Within r²SCAN, Sn at the bcc Mo Σ11 (332)[1-10] symmetric tilt boundary (one Mo atom replaced by solute per 0.93 nm² of GB, 2.5 Å from the boundary plane) (remark: this method missed its lab check) is found to have an energy change on moving the solute from a substitutional site in bulk Mo to the segregation site of -0.61 eV.